Simulation summary

Q: What does r2SCAN+rVV10 give for BiLaSe [I4/mmm, tetragonal]?
A: The crystal density is 8.05 g/cm^3, the E_hull (compound itself excluded from the hull) is 19 meV/atom, the E_coh per atom is 4.82 eV atom⁻¹ and the DOS at the Fermi level is 0.09 per eV per atom.

Task: estimate the r2SCAN+rVV10 result for Nb2LiS4 [R-3m, rhombohedral].
Answer: crystal density 4.36 g/cm^3, E_coh per atom 5.32 eV atom⁻¹ and DOS at the Fermi level 0.394 per eV per atom

Task: estimate the r2SCAN result for ScTm3Te6 [C2/m, monoclinic].
Answer: crystal density 6.71 g/cm^3

Q: What does r2SCAN+rVV10 give for Cs2LiScCl6 [P-3m1]?
A: The crystal density is 3.22 g/cm^3, the E_hull (compound itself excluded from the hull) is 6 meV/atom and the E_coh per atom is 3.99 eV atom⁻¹.

Q: What does r2SCAN give for NbCr2N3 [P-6m2, hexagonal]?
A: The crystal density is 6.95 g/cm^3, the E_hull (compound itself excluded from the hull) is 15 meV/atom and the E_coh per atom is 5.63 eV atom⁻¹.

Q: What does r2SCAN+D4 give for NbNBr2 [Imm2, orthorhombic]?
A: The crystal density is 4.51 g/cm^3 and the E_hull (compound itself excluded from the hull) is 283 meV/atom.

Q: What does r2SCAN+rVV10 give for NbO2F [P4/mmm]?
A: The crystal density is 3.96 g/cm^3 and the E_coh per atom is 6.29 eV atom⁻¹.
When NbO2F (Pm-3m) is measured, the density is 4 g/cm³.

Q: What does r2SCAN+rVV10 give for palladium trichloride (PdCl3) [Immm, orthorhombic]?
A: The crystal density is 4.11 g/cm^3, the E_coh per atom is 2.72 eV atom⁻¹ and the DOS at the Fermi level is 0.42 per eV per atom.

Task: estimate the r2SCAN+rVV10 result for SnRa3S4 [Cmc21, orthorhombic].
Answer: crystal density 5.95 g/cm^3, E_hull (compound itself excluded from the hull) -4 meV/atom and E_coh per atom 4.48 eV atom⁻¹

Task: estimate the r2SCAN+rVV10 result for InRbGe [P63/mmc, hexagonal].
Answer: crystal density 4.44 g/cm^3, E_hull (compound itself excluded from the hull) 21 meV/atom, E_coh per atom 2.73 eV atom⁻¹ and DOS at the Fermi level 0.01 per eV per atom

Task: estimate the r2SCAN result for elpasolite LuKCs2F6.
Answer: crystal density 4.80 g/cm^3, E_hull (compound itself excluded from the hull) -22 meV/atom and E_coh per atom 4.77 eV atom⁻¹

Q: What does r2SCAN give for tin sesquioxide (Sn2O3) [R3m, rhombohedral]?
A: The crystal density is 6.82 g/cm^3 and the E_coh per atom is 4.51 eV atom⁻¹.

Q: What does r2SCAN+rVV10 give for VRbCs4O4 [I41/a, tetragonal]?
A: The crystal density is 2.53 g/cm^3, the E_hull (compound itself excluded from the hull) is 104 meV/atom, the E_coh per atom is 3.85 eV atom⁻¹ and the DOS at the Fermi level is 0.09 per eV per atom.

Q: What does r2SCAN+D4 give for 1T-TiTe2 [P-3m1]?
A: The crystal density is 6.06 g/cm^3, the E_hull (compound itself excluded from the hull) is -35 meV/atom and the DOS at the Fermi level is 0.41 per eV per atom.
When it is measured, the density is 6.28 g/cm³.

Q: What does r2SCAN give for Re5Mo6Cs9O40 [P2, monoclinic] (spin polarization neglected)?
A: The crystal density is 4.06 g/cm^3 and the E_coh per atom is 5.30 eV atom⁻¹.

Task: estimate the r2SCAN result for YLa5 [P63/mmc, hexagonal].
Answer: crystal density 5.98 g/cm^3 and E_coh per atom 3.94 eV atom⁻¹

Task: estimate the r2SCAN+rVV10 result for GaGeSe [R-3m, rhombohedral].
Answer: crystal density 5.09 g/cm^3, E_hull (compound itself excluded from the hull) 8 meV/atom and E_coh per atom 3.71 eV atom⁻¹

Task: estimate the r2SCAN result for orthorhombic-II zirconia.
Answer: crystal density 6.74 g/cm^3, E_hull (compound itself excluded from the hull) 89 meV/atom and E_coh per atom 7.44 eV atom⁻¹
In experiments on ZrO2 (phase not stated), the density is 5.8 g/cm³ (engineering ceramic) and the cohesive energy is 7.7 eV per atom (heat of atomization, solid oxide).

Task: estimate the rev-vdW-DF2 result for BiCaI2 [R-3m, rhombohedral].
Answer: crystal density 5.23 g/cm^3 and E_hull (compound itself excluded from the hull) 38 meV/atom

Q: What does r2SCAN+rVV10 give for Mn3GeTe4 [R-3m, rhombohedral]?
A: The crystal density is 6.29 g/cm^3 and the E_coh per atom is 3.46 eV atom⁻¹.

Task: estimate the r2SCAN+rVV10 result for WLiO3F [C2/m, monoclinic].
Answer: crystal density 5.71 g/cm^3, E_hull (compound itself excluded from the hull) 59 meV/atom and E_coh per atom 5.80 eV atom⁻¹

Task: estimate the LDA result for AcTeSe [P4/nmm].
Answer: crystal density 8.21 g/cm^3 and DOS at the Fermi level 0.16 per eV per atom

Task: estimate the r2SCAN+rVV10 result for ScCuS2 [P3m1, trigonal].
Answer: crystal density 4.00 g/cm^3, E_hull (compound itself excluded from the hull) -30 meV/atom and E_coh per atom 5.13 eV atom⁻¹

Q: What does r2SCAN give for ZnBa2TeO6 [Fm-3m, cubic]?
A: The crystal density is 6.92 g/cm^3, the E_hull (compound itself excluded from the hull) is -42 meV/atom and the E_coh per atom is 4.69 eV atom⁻¹.

Task: estimate the r2SCAN result for WAlErO6 [P312, trigonal].
Answer: crystal density 7.58 g/cm^3 and E_hull (compound itself excluded from the hull) 28 meV/atom

Task: estimate the r2SCAN result for L10 IrTa.
Answer: crystal density 19.59 g/cm^3, E_hull (compound itself excluded from the hull) 0 meV/atom, E_coh per atom 8.15 eV atom⁻¹ and DOS at the Fermi level 0.68 per eV per atom

Task: estimate the r2SCAN result for Rh4GeP [P4/mmm, tetragonal].
Answer: crystal density 9.72 g/cm^3, E_hull (compound itself excluded from the hull) 19 meV/atom, E_coh per atom 5.48 eV atom⁻¹ and DOS at the Fermi level 0.45 per eV per atom

Q: What does r2SCAN give for GaRu3Pa2 [P63/mmc, hexagonal]?
A: The crystal density is 13.14 g/cm^3, the E_hull (compound itself excluded from the hull) is 110 meV/atom, the E_coh per atom is 6.27 eV atom⁻¹ and the DOS at the Fermi level is 0.78 per eV per atom.

Task: estimate the PBEsol result for CaHfB2O6 [R-3, rhombohedral].
Answer: crystal density 5.00 g/cm^3

Task: estimate the r2SCAN+rVV10 result for potassium tribromide (KBr3) [R-3m, rhombohedral].
Answer: crystal density 3.65 g/cm^3, E_hull (compound itself excluded from the hull) 55 meV/atom and E_coh per atom 2.32 eV atom⁻¹

Q: What does PBE give for La2Ge [I4/mcm, tetragonal]?
A: The crystal density is 6.30 g/cm^3, the E_hull (compound itself excluded from the hull) is 89 meV/atom, the E_coh per atom is 4.62 eV atom⁻¹ and the DOS at the Fermi level is 1.33 per eV per atom.

Task: estimate the r2SCAN result for In2MgF4 [I4/mmm, tetragonal].
Answer: crystal density 4.74 g/cm^3, E_hull (compound itself excluded from the hull) 115 meV/atom and E_coh per atom 4.03 eV atom⁻¹